amorphous InGaZnO4 of low density (5.53 g/cm³), O atom (bonded to 1 In, 1 Ga and 1 Zn; 2.73 Å from the defect) at an O vacancy holding one H (charge +1; as H on metal; the missing O was bonded to 1 In and 2 Ga; nearest metals Ga at 1.8 Å, Ga at 1.8 Å, In at 2.2 Å, Zn at 3.4 Å and In at 3.4 Å) / r2SCAN (remark: such values missed their lab check; a learned potential made the glass) / C_Q(¹⁷O) 5.74 MHz / asymmetry parameter of the nuclear quadrupole interaction 0.46